Simulation summary

DFT (r2SCAN) predicts that ordered Zr2.5Ti0.5N (Cmcm, no. 63) has an E_form of -1.0 eV/atom. As measured, InSe (phase not stated) has an electronic permittivity of 6.2 (in the basal plane). DFT (r2SCAN) predicts that InSe (I4/m, no. 87) has an ion-clamped dielectric constant (r²SCAN) of 6.94. r2SCAN+U gives SrMnO(BO3) (Pnma, no. 62) a spin-spiral energy gain over the lowest collinear state of 0.0 meV per magnetic atom, a canting angle from collinear alignment of the spin spiral's closest spins that rotate relative to each other of 0.00 deg and a spin-spiral twist rate q of 0 ° per nm. In the lab, Bi (phase not stated) shows a band gap of 0.8 eV (monolayer, planar honeycomb bonded to SiC(0001), topologically nontrivial gap). DFT (PBEsol) predicts that Bi (I41/amd) has a calculated band gap of 0.0 eV. DFT (PBEsol) predicts that Zr3Ti2Fe2Pd4Sn5 (P42/nmc, no. 137) has a maximum local moment m_max of 1.16 Bohr magnetons, a μ0M of 0.00 T, an unsigned degree of spin polarisation at EF of 0.00 % and a lowest energy among non-FM spin configurations, referenced to FM of -12 meV per magnetic atom. hybrid DFT (HSE06) gives Cs4H2Te (Cmmm) a calculated lowest direct bandgap of 3.01 eV. r2SCAN+rVV10 gives La3GaP4 (R-3m, no. 166) a calculated band gap of 0.0 eV. DFT (r2SCAN) gives LiBe3BO5 (P21, no. 4) a compression modulus of 205 GPa. r2SCAN+rVV10 gives CuMoS2 (P21/m, no. 11) a ρ of 5.71 g/cm³, an energy above the convex hull of competing phases of 77 meV atom⁻¹, an E_coh per atom of 4.74 eV/atom and a DOS at the Fermi level of 0.14 per eV per atom. When SrSe (Fm-3m) is measured, the smallest direct gap is 4.47 eV (NaCl structure, 2 K, at X). hybrid DFT (HSE06) gives rock salt SrSe a calculated lowest direct bandgap of 3.74 eV. DFT (r2SCAN) predicts that LuFeC (P42/mmc, no. 131) has an E_form of -0.3 eV/atom. DFT (r2SCAN) gives Cu3IrO5 (P2/m, no. 10) a magnetic moment per atom of 0.0 μB per atom. As measured, SrFe2As2 (I4/mmm) has a density of 6.098 g/cm³ (ThCr2Si2 type, single crystal, 250 K, single-crystal x-ray diffraction). DFT (r2SCAN) gives SrFe2As2 (I4/mmm, no. 139) a ρ of 5.80 g/cm³, an E_coh per atom of 4.02 eV/atom and a DOS at the Fermi level of 0.083 per eV per atom. r2SCAN+rVV10 predicts that InSbSiSe5 (Pc) has a ρ of 5.01 g/cm³, an energy above the convex hull of competing phases of 17 meV atom⁻¹ and an E_coh per atom of 3.45 eV/atom. DFT (r2SCAN) gives YTaN (Pmmn, no. 59) (non-spin-polarized) a ρ of 9.76 g/cm³, an E_coh per atom of 6.83 eV/atom and a DOS at the Fermi level of 0.446 per eV per atom. Measurements on ScF3 (Pm-3m) find a cohesive energy of 5.86 eV per atom (heats of formation). Measurements on ScF3 (rhombohedral) find a density of 2.5 g/cm³. DFT (r2SCAN) predicts that ScF3 (P6322, no. 182) has a ρ of 3.11 g/cm³, an energy above the convex hull of competing phases of 18 meV atom⁻¹ and an E_coh per atom of 5.90 eV/atom.